Q: What does DFT-r2SCAN give for F6KTlZn2 in Fm-3m, no. 225?
A: The enthalpy of mixing ΔH_mix from the Pm-3m end members KZnF3 and TlZnF3 is 1.203 meV/atom.